Crystal & Symmetry & Functional & Result \\
\hline
L21 YbAu$_{2}$In & - & r²SCAN & density of states at the Fermi level with spin-orbit coupling 1.22 per eV per atom \\
Y$_{2}$MgHfO$_{6}$ (yttrium magnesium hafnium oxide) & R3 & r²SCAN & incompressibility 138 GPa \\
intermetallic ZrMn$_{2}$ & R$\bar{3}$m & r²SCAN & ε$_{1}$ at 633 nm 0.82; imaginary part of the dielectric constant at a wavelength of 633 nm 24 \\
Li$_{3}$AlAs$_{2}$ (lithium aluminum arsenide) & Ibam & r²SCAN & per-atom electron population of the occupied Al(3p) states 2.0; per-atom electron population of the occupied As(4s) states 1.6; barycentre of the filled part of the As 4s band referenced to the valence band edge E$_{v}$ -10.06 eV; per-atom electron population of the occupied As(4p) states 4.4; barycentre of the filled part of the As 4p band referenced to the valence band edge E$_{v}$ -2.02 eV \\
CuIn$_{2}$SbO$_{6}$ & R3 & r²SCAN & minimum antimony–oxygen bond distance d$_{min}$ 1.97 Å; minimum copper–oxygen bond distance d$_{min}$ 2.01 Å; minimum indium–oxygen bond distance d$_{min}$ 2.14 Å \\
ScCoB$_{2}$ (scandium cobalt boride) & Pnma & r²SCAN & reflectivity at 450 nm 46 %; reflectivity at 550 nm 48 %; reflectivity at 633 nm 47 %; reflectivity at 650 nm 47 % \\
Na2InPuI6 & R3 & r²SCAN+U & average volume of sodium atoms by Bader partitioning 10.6 Å^3; average volume of indium atoms by Bader partitioning 33.0 Å^3; average volume of plutonium atoms by Bader partitioning 23.3 Å^3; average volume of iodine atoms by Bader partitioning 56.1 Å^3 \\
intermetallic YNi$_{2}$Ga$_{3}$ & Cmcm & r²SCAN & Fermi-level DOS projected onto Y 4d orbitals (per eV per Y atom) 0.68; Fermi-level DOS projected onto Ni 3d orbitals (per eV per Ni atom) 0.57; Fermi-level DOS projected onto Ga 4s orbitals (per eV per Ga atom) 0.020; Fermi-level DOS projected onto Ga 4p orbitals (per eV per Ga atom) 0.24 \\
CoPd$_{3}$O$_{6}$ (cobalt palladium oxide) & Cmmm & r²SCAN+U shifted to the HSE06 gap & refractive index extrapolated to infinite wavelength 3.33; clamped-ion dielectric permittivity ε(∞) 11.1; refractive index at 589 nm 3.98; static electronic birefringence 0.262; birefringence Δn at 589 nm 0.176; direct optical absorption onset E$_{onset}$ at 1 μm⁻¹ 1.40 eV \\
KAg$_{2}$(SeO$_{3}$)$_{2}$ & P$\bar{1}$ & r²SCAN & minimum selenium–oxygen bond distance d$_{min}$ 1.67 Å; minimum silver–oxygen bond distance d$_{min}$ 2.26 Å; minimum potassium–oxygen bond distance d$_{min}$ 2.57 Å \\
Ti$_{3}$SiC & Cmcm & r²SCAN & formation energy per atom -0.9 eV/atom \\
Y2ScPd2 & P4/mbm & r²SCAN & average net Bader charge per Y atom 1.57 e; average net Bader charge per Sc atom 0.92 e; average net Bader charge per Pd atom -2.03 e \\
intermetallic Pt$_{2}$PdIn & I$\bar{4}$m2 & r²SCAN & minimum platinum–indium bond distance d$_{min}$ 2.81 Å; minimum platinum–palladium bond distance d$_{min}$ 2.81 Å; nearest-neighbour Pt–Pt distance 2.81 Å \\
intermetallic RhPt$_{6}$Ag & P4/mmm & r²SCAN & absolute value of the spin moment μ$_{S}$ at the Rh site (SOC included) 0.94 Bohr magnetons; absolute value of the spin moment μ$_{S}$ at the Pt site (SOC included) 0.22 Bohr magnetons; total spin magnetic moment with spin-orbit coupling 2.15 μB per formula unit \\
intermetallic WPd$_{12}$Zn$_{3}$ & P4/mmm & r²SCAN & reflectivity at 450 nm 59 %; reflectivity at 550 nm 59 %; reflectivity at 633 nm 68 %; reflectivity at 650 nm 69 % \\
K2Pd(OH)6 & R-3 & r²SCAN shifted to the HSE06 gap & RI at 589 nm (polarization ⊥ c) 1.86; c-axis refractive index at 589 nm 1.91 \\
RbLiTl$_{2}$Te$_{2}$ (rubidium lithium thallium telluride) & Pmc2$_{1}$ & r²SCAN+rVV10 & energy above the convex hull 57 meV per atom; cohesive energy E$_{c}$ 2.77 eV/atom; theoretical density 6.04 g/cc; energy of formation including the spin-orbit interaction -0.706 eV/atom \\
KNp3O9 & Pm & r²SCAN & conduction-band effective mass 2.00 m_e \\
ordered Pt$_{2}$Sn$_{0.5}$Si$_{0.5}$ & R$\bar{3}$m & r²SCAN & per-atom electron population of the occupied Pt(5d) states 9.0; occupied Pt 5d band center relative to the Fermi level -3.68 eV; per-atom electron population of the occupied Sn(5s) states 1.5; occupied Sn 5s band center relative to the Fermi level -8.16 eV; per-atom electron population of the occupied Sn(5p) states 2.7; occupied Sn 5p band center relative to the Fermi level -4.04 eV \\
V2P5 & Pnma & r²SCAN & average volume of vanadium atoms by Bader partitioning 9.0 Å^3; average volume of phosphorus atoms by Bader partitioning 15.9 Å^3 \\
Cs3Ca2H7 & I4/mmm & r²SCAN & valence-band hole effective mass within the ab plane 1.1 m_e; m$_{h}$* (∥ c) 21 m_e \\
Na$_{3}$Tl$_{2}$TaSe$_{6}$ (sodium thallium tantalum selenide) & C2/m & r²SCAN+rVV10 & V/N 25 Å^3/atom \\
K$_{3}$ScNp$_{2}$Te$_{6}$ (potassium scandium neptunium telluride) & C2/m & r²SCAN+rVV10 & formation energy per atom -1.4 eV/atom \\
ZnP$_{2}$S$_{6}$ & C2/c & r²SCAN & stiffness coefficient c$_{44}$ 22.8 GPa; stiffness coefficient c$_{55}$ 23.1 GPa; stiffness coefficient c$_{66}$ 30.2 GPa; stiffness coefficient c$_{15}$ 9.6 GPa; stiffness coefficient c$_{25}$ 1.7 GPa; stiffness coefficient c$_{35}$ -2.4 GPa \\